| Compound | Space group | System | Theory | Remark | Result |
|---|---|---|---|---|---|
| amorphous Ga-Zn-O with Ga:Zn = 5:1 | - | Ga atom (neighbours O at 1.82, 1.90 and 1.93 Å; H at 2.03 Å; nearest metal Ga at 2.87 Å; 1.67 Å from the defect) at an O vacancy holding one H (charge 0; as H on metal; the missing O was bonded to 3 Ga; nearest metals Ga at 1.3 Å, Ga at 1.7 Å, Ga at 2.8 Å, Ga at 3.3 Å and Ga at 3.5 Å) | HSE06 on r²SCAN geometries | a learned potential made the glass; this form is never the stable one in HSE06 | N$_{s}$↑ − N$_{s}$↓ in the atom's PAW sphere 0.032 electrons; p-orbital spin population in the atom's PAW sphere 0.044 electrons; spin-up minus spin-down d occupation in the atom's PAW sphere 0.012 electrons |
| wurtzite gallium(III) nitride | P6$_{3}$mc, no. 186 | pair made of a Ga vacancy and interstitial F (V$_{\mathrm{Ga}}$–F$_{\mathrm{i}}$), charge +1, spin 3/2, about C3v symmetry, nucleus: Ga with 4 N at 1.94 to 1.98 Å, 4.94 Å from the atom with the most spin | r²SCAN on HSE06 geometries | a state with opposed spins is lower; the ground state is unsure | C$_{Q}$(⁶⁹Ga) 10.2 MHz; net unpaired spin inside the atomic Voronoi polyhedron 0.001 electrons |
| baddeleyite (zirconium dioxide) | - | pair made of F on the O site and an O vacancy (F$_{\mathrm{O}}$–V$_{\mathrm{O}}$), charge 0, spin 1/2, on the O site with 4 Zr at a mean 2.21 Å and the O site with 3 Zr at a mean 2.09 Å, about C1 symmetry, nucleus: Zr with 6 O at 2.04 to 2.31 Å, 3.33 Å from the atom with the most spin | r²SCAN on HSE06 geometries | hardly checked against measurements for such a metal; much of the isotropic part may be the PAW potential's error; the isotropic part is numerically unsure by about 3 MHz; the orbital term is left out, and may be large; the isotropic part lacks core polarization; in a test radical the isotropic part was over 25% off the all-electron value | ⁹¹Zr Fermi contact term A$_{iso}$ 8.46 MHz |
| reaction Ni(tmeda)Cl* + Al(CH3)3Cl* → Ni(tmeda)(CH3)Cl* + Al(CH3)2Cl* on Al/Ni-terminated NiAl(110) | - | tmeda: tetramethylethylenediamine | r²SCAN+rVV10//rev-vdW-DF2 | this method puts whole depositions too far uphill; a bond is so stretched that an adsorbate may be little more than its pieces | surface reaction energy ΔE, each adsorbate in its own cell 0.11 eV |
| SiH$_{2}$SiH$_{2}$ on Si-terminated tetragonal WSi$_{2}$(112) | - | - | optB88-vdW//rev-vdW-DF2 | the same calculation in rev-vdW-DF2 missed its lab check; some starts fell apart, so it may be short-lived | energy of formation from SiH$_{4}$(g) and H$_{2}$(g) -1.16 eV |
| gaseous CoCl2(SMe2)⁺ | - | quintet, cation of: dichloro(dimethyl sulfide)cobalt | ωB97X-D3(BJ) | a ground state's spin is unsure | Co–Cl distance (center to ligand) 2.048 angstrom; R_Co–S 2.338 angstrom; θ(Cl–Co–Cl) 137 deg; bond angle ∠(Cl–Co–S) 110 deg |
| alpha-quartz silicon dioxide | P3$_{2}$21, no. 154 | interstitial Na (Na$_{\mathrm{i}}$), with the pure elements as reservoirs | rev-vdW-DF2 with HSE06 band edges | a lower state may be missing; not checked against measurements | formation energy (E$_{F}$ = E$_{g}$/2) -1.06 eV; most stable charge state with the Fermi level at midgap 1 e |
| tricarbonyl(1,3-cyclohexadiene)ruthenium adsorbed on bare TiN(100) | - | coverage 0.86 per nm², intact | vdW-DF2 | - | shortest bond length between an C atom of the adsorbate and an Ti atom of the surface 2.21 angstrom |
| gas-phase dissociation PhCN → Ph + CN | - | parent molecule: benzonitrile | r²SCAN-D4//ωB97X-D3(BJ) | not checked against measurements | BDE(0 K) 5.59 eV |
| the gas-phase dissociation B(SiH3)Cl2⁺ → BCl2 + SiH3⁺ | - | - | ωB97M-V//ωB97X-D3(BJ) | not checked against measurements | energy of dissociation at 0 K 2.02 eV |
| Ru(0001) slab with an ordered (2×2) overlayer of O adatoms in threefold hcp positions (¼ monolayer) | - | C atom (in C2H5; bonded to 3 H and C) of reacted RuCpEt(CO)2 (split into C7H5O2Ru (on Ru) and C2H5 (on Ru)), coverage 0.99 per nm² | r²SCAN ΔSCF on r²SCAN+rVV10 geometries | its lab check passed, but had no case like this; other products may be lower | C 1s core-electron binding energy (CEBE) from E$_{F}$ on a scale anchored to one measured line 284.17 eV |
| diamond-cubic germanium | Fd$\bar{3}$m, no. 227 | Ta on a lattice site (Ta$_{\mathrm{Ge}}$), in its lowest form at each charge | HSE06 | - | isotropic elastic dipole in charge state -1 with the Fermi level at the VBM (positive for lattice expansion) 4.6 eV |
| amorphous In-Ga-Zn-O (In:Ga:Zn = 3:1:2) | - | O atom (bonded to 2 In and 1 Ga at 1.86 to 2.11 Å), defect-free, quenched sample 1 | r²SCAN with semicore states | such values missed their lab check; a learned potential made the glass | NQCC C_Q for ¹⁷O 5.39 MHz |
| decomposition of adsorbed Al(Me-amd)(CH$_{3}$)$_{2}$ to surface-bound Al(Me-amd)(CH$_{3}$) and CH$_{3}$ fragments over Al/Sc-terminated Al$_{3}$Sc(111) | - | Me-amd: N,N'-dimethylacetamidinate | optB88-vdW//rev-vdW-DF2 | this method puts whole depositions too far uphill | surface reaction energy ΔE, each adsorbate in its own cell -0.15 eV |
| In–As bond oxidation in InCl$_{2}$(H$_{2}$O)-AsH$_{2}$ (InAs cluster model) by aqueous H$_{2}$O$_{2}$ | - | 3 further explicit waters, etchant at 1 mol/L, an alternative to the lowest path found, multistep oxidation | r²SCAN-D4/SMD//B3LYP-D4 | this method missed its lab check; rough, as a constrained structure stands in for a saddle; the metal has fewer neighbors than in many solids, so may react far more easily than its film; the metal may hold too few waters; ωB97M-V's barriers on metals are below measured ones | ΔG‡ at 25 °C (maximum rise in G from the reactants or any prior minimum) 60.1 kJ/mol |
| clean Si(111)-2×2 with adatoms | - | reaction SiHCl3(g) → SiCl3* + H* (dissociative adsorption; SiCl3 goes to the Si rest atom and H to the Si adatom) at an adatom and the nearest rest atom (bare Si and bare Si), 1.54 nm² cell | r²SCAN+rVV10 | - | zero-point correction to the barrier height measured from the adsorbed reactants -0.03 eV; ΔZPE (separated reactants → transition state) -0.03 eV; ZPE correction to the pre-reaction adsorption energy 0.00 eV; zero-point correction to the reaction energy (from the separated reactants to the product) 0.02 eV |